* CSi3Sn [#8]: PBEsol (remark: doubtful: the cell and its end members may not have kept one structure) Sn2Si3–C2Si3 mixing energy (Cm endmembers as reference) 11.65 meV atom⁻¹